DFT results

[r2SCAN+rVV10 on rev-vdW-DF2 geometries] bare AlN(10-10) surface, ordered monolayer of the thiol C11H25NS (R-SH → RS* + H*, R = 11-aminoundecyl, H* on a surface anion) (remark: this kind of calculation missed its lab check): packing density with the lowest energy per molecule among 2.59, 3.24 and 4.32 = 4.32 molecules/nm²
[BEEF-vdW on rev-vdW-DF2 geometries] bare Ni(111) surface, ordered monolayer of the phosphonic acid C11H25O4P (R-PO(OH)2 → RPO3H* + ½ H2, R = 11-hydroxyundecyl) (remark: this kind of calculation missed its lab check): packing density with the lowest energy per molecule among 3.21, 3.85 and 4.81 = 4.81 molecules/nm²
[r2SCAN+rVV10 on rev-vdW-DF2 geometries] bare Au(111) surface, ordered monolayer of the phosphonic acid C11H26NO3P (R-PO(OH)2 → RPO3H* + ½ H2, R = 11-aminoundecyl) (remark: this kind of calculation missed its lab check; without the herringbone reconstruction): packing density with the lowest energy per molecule among 3.43, 3.92 and 4.58 = 4.58 molecules/nm²
[rev-vdW-DF2] bare Cu(100) surface, ordered monolayer of the alcohol C8H18O (R-OH → RO* + ½ H2, R = octyl) (remark: this kind of calculation missed its lab check): packing density with the lowest energy per molecule among 3.94, 4.51 and 5.26 = 5.26 molecules/nm²
[rev-vdW-DF2] hexagonal 4H-SiC(0001) with one OH per top-layer Si, ordered monolayer of the silanetriol C6H7F9O3Si (O-H* + R-Si(OH)3 → O-Si(OH)2R* + H2O, R = 1H,1H,2H,2H-perfluorohexyl) (remark: this kind of calculation missed its lab check; on the hexagonally stacked one of this polytype's two terraces; the silanes aren't cross-linked): packing density with the lowest energy per molecule among 2.44, 3.05 and 3.49 = 3.05 molecules/nm²
[r2SCAN+rVV10 on rev-vdW-DF2 geometries] bare Al(111) surface, ordered monolayer of the thiol C8H18S (R-SH → RS* + ½ H2, R = octyl) (remark: this kind of calculation missed its lab check): packing density with the lowest energy per molecule among 3.63, 4.15 and 4.84 = 3.63 molecules/nm²
[rev-vdW-DF2] bare Ir(111), ordered monolayer of the carboxylic acid C8H8O2 (R-COOH → RCOO* + ½ H2, R = benzyl) (remark: this kind of calculation missed its lab check): packing density with the lowest energy per molecule among 3.93, 4.49 and 5.24 = 3.93 molecules/nm²
[r2SCAN+rVV10 on rev-vdW-DF2 geometries] bare Ti(0001) surface, ordered monolayer of the amine C18H39N (R-NH2 → RNH2*, R = octadecyl) (remark: this kind of calculation missed its lab check; r2SCAN+rVV10's magnetism here may be an artefact; at one density or more, without spin, though the layer may be magnetic): packing density with the lowest energy per molecule among 3.85, 4.49 and 5.39 = 3.85 molecules/nm²